crystal, space group, method, remark, formation energy per atom [eV/atom], experiment
Pt₃Nb, I4/mmm, PBEsol, -, -0.68, -
Pb₄Zn₃S₃Se₄, R3m, PBEsol, -, -0.45, -
CuBiBaTe₃, Cmcm, WC, doubtful: it includes the strain energy of another functional's geometry, -0.67, -
P₂Te₃, C2/m, vdW-DF2, -, 0.25, -
CdSn2S3, Cmcm, PET-OMat-S (machine-learned potential), doubtful: it includes the strain energy of another functional's geometry, -0.43, -
Hf₂Si, I4/mcm, LDA, -, -0.79, formation enthalpy -190 kJ/mol (298 K)
W₂TiSe₄Te₂, P3m1, rVV10, -, -0.41, -
Pd₂HfMg, Fm3̄m, PBEsol, -, -0.71, -